First-principles data

Hf0.5Zr0.5O2, tetragonal, S.G. P42/nmc, Hf16Zr16O64 SQS supercell, one configuration, matched to the polar phase's (001) plane at -3% biaxial strain, own lowest-energy orientation
functional: r2SCAN+rVV10
mean net Bader charge of Hf: 2.73 e
mean net Bader charge of Zr: 2.69 e
mean net Bader charge of O: -1.36 e

monoclinic (P21/c) HfO2, stress-free
functional: r2SCAN+rVV10
mean net Bader charge of Hf: 2.72 e
mean net Bader charge of O: -1.36 e